First-principles data

RhNi3Cu3Al in R3m was studied in MACE-MPA-0 (machine-learned potential), where its lowest Γ-point phonon frequency excluding acoustic modes (imaginary reported as negative) equals 86.45 cm⁻¹. Au4LaSn3 in P4/mmm was studied in PET-OMat-S (machine-learned potential), where its lowest Γ-point phonon frequency excluding acoustic modes (imaginary reported as negative) equals -44.33 cm⁻¹. Hf2FeIr in P4/mmm was studied in PBEsol, where its lowest Γ-point phonon frequency excluding acoustic modes (imaginary reported as negative) equals 101.8 cm⁻¹. Within PBEsol, CoMo3Rh4 in Cmm2 is found to have a lowest Γ-point phonon frequency excluding acoustic modes (imaginary reported as negative) of 81.36 cm⁻¹. MnSn2Zr6 in P-62m was studied in PET-OMat-S (machine-learned potential), where its lowest Γ-point phonon frequency excluding acoustic modes (imaginary reported as negative) equals 75.23 cm⁻¹. Within SevenNet-0 (machine-learned potential), CoFe6Pt2Rh in P4mm is found to have a lowest Γ-point phonon frequency excluding acoustic modes (imaginary reported as negative) of 29.89 cm⁻¹. Within HSE06, CoLa2Pb4Ru3 in P-4m2 is found to have a lowest Γ-point phonon frequency excluding acoustic modes (imaginary reported as negative) of 38.19 cm⁻¹. Within PBEsol, AlNi2V in P4/mmm (-2% isotropic strain within the (001) plane) is found to have a lowest Γ-point phonon frequency excluding acoustic modes (imaginary reported as negative) of 164.4 cm⁻¹. Within SevenNet-l3i5 (machine-learned potential), HfTi2W2N5 in R3m (remark: doubtful: it relaxed to a cell whose proportions differ from the given one's by over 8%) is found to have a lowest Γ-point phonon frequency excluding acoustic modes (imaginary reported as negative) of 40.65 cm⁻¹. Within MACE-MPA-0 (machine-learned potential), Al5As5B2P2 in R3m is found to have a lowest Γ-point phonon frequency excluding acoustic modes (imaginary reported as negative) of 40.87 cm⁻¹. Within r2SCAN, CrGeIr2 in Fm-3m is found to have a lowest Γ-point phonon frequency excluding acoustic modes (imaginary reported as negative) of 107.4 cm⁻¹. Within PET-OMat-S (machine-learned potential), GdScSn in I4/mmm is found to have a lowest Γ-point phonon frequency excluding acoustic modes (imaginary reported as negative) of 59.59 cm⁻¹. MnPPd in P4/nmm was studied in MACE-MPA-0 (machine-learned potential), where its lowest Γ-point phonon frequency excluding acoustic modes (imaginary reported as negative) equals 54.57 cm⁻¹. In3S4 in P-43m was studied in LDA, where its lowest Γ-point phonon frequency excluding acoustic modes (imaginary reported as negative) equals 60.17 cm⁻¹. Within MACE-MPA-0 (machine-learned potential), Co5IrTi6 in Immm is found to have a lowest Γ-point phonon frequency excluding acoustic modes (imaginary reported as negative) of 70.88 cm⁻¹. IPPbSr in Pmm2 was studied in rVV10, where its lowest Γ-point phonon frequency excluding acoustic modes (imaginary reported as negative) equals -30.12 cm⁻¹. MgSn5Te6 in C2/m was studied in MACE-MPA-0 (machine-learned potential), where its lowest Γ-point phonon frequency excluding acoustic modes (imaginary reported as negative) equals 24.62 cm⁻¹. Cr7Sn in I4/mmm was studied in PBEsol (remark: doubtful), where its lowest Γ-point phonon frequency excluding acoustic modes (imaginary reported as negative) equals 146.5 cm⁻¹. Within LDA, LiRhSnZr in F-43m is found to have a lowest Γ-point phonon frequency excluding acoustic modes (imaginary reported as negative) of 174.9 cm⁻¹. Within PBEsol, AlHfN6Zr4 in C2/m is found to have a lowest Γ-point phonon frequency excluding acoustic modes (imaginary reported as negative) of 121.1 cm⁻¹. Within MACE-MPA-0+D3(BJ) (machine-learned potential), LiH3NBr in P21 is found to have a lowest Γ-point phonon frequency excluding acoustic modes (imaginary reported as negative) of 47.31 cm⁻¹. Co3CrSc2 in R-3m was studied in PBEsol, where its lowest Γ-point phonon frequency excluding acoustic modes (imaginary reported as negative) equals 152.6 cm⁻¹. Within HSE06, Cu5S in C2/m (remark: doubtful: it relaxed to a cell whose proportions differ from the given one's by over 8%) is found to have a lowest Γ-point phonon frequency excluding acoustic modes (imaginary reported as negative) of -116.0 cm⁻¹. Within PBEsol, Hf2RhV3 in R-3m is found to have a lowest Γ-point phonon frequency excluding acoustic modes (imaginary reported as negative) of 135.1 cm⁻¹. Within rVV10, Fe4Hf3In in R-3m is found to have a lowest Γ-point phonon frequency excluding acoustic modes (imaginary reported as negative) of 111.0 cm⁻¹. Within PET-OMAD-S+D3(BJ) (machine-learned potential), Sb2Sc4Se9 in Cm is found to have a lowest Γ-point phonon frequency excluding acoustic modes (imaginary reported as negative) of 58.72 cm⁻¹. Within PBEsol, double perovskite AgAsCl6Cs2 in Fm-3m (using the Cs2AgSbCl6 cell parameters) is found to have a lowest Γ-point phonon frequency excluding acoustic modes (imaginary reported as negative) of 39.98 cm⁻¹, an orientationally averaged electronic relative permittivity εr,∞ of 4.864, a zero-frequency electronic refractive index (directional average) of 2.205 and a double refraction (ne − no) of 0.000. Fe8NiPt3 in P2/m was studied in PET-OMat-S (machine-learned potential), where its lowest Γ-point phonon frequency excluding acoustic modes (imaginary reported as negative) equals 66.14 cm⁻¹. Cd2Hg2STe3 in R3m was studied in Stillinger-Weber (force field), where its lowest Γ-point phonon frequency excluding acoustic modes (imaginary reported as negative) equals 30.53 cm⁻¹. Within PET-OMat-S+D3(BJ) (machine-learned potential), Sb3ScSe4Te2 in Cm is found to have a lowest Γ-point phonon frequency excluding acoustic modes (imaginary reported as negative) of 44.95 cm⁻¹. Within PBEsol, Br2Cl2K2Mg in I4/mmm is found to have a lowest Γ-point phonon frequency excluding acoustic modes (imaginary reported as negative) of 55.05 cm⁻¹, an orientationally averaged electronic relative permittivity εr,∞ of 2.839, a zero-frequency electronic refractive index (directional average) of 1.685 and a double refraction (ne − no) of 0.015. Cs2F6Ru in P-3m1 was studied in PBEsol, where its lowest Γ-point phonon frequency excluding acoustic modes (imaginary reported as negative) equals 51.56 cm⁻¹.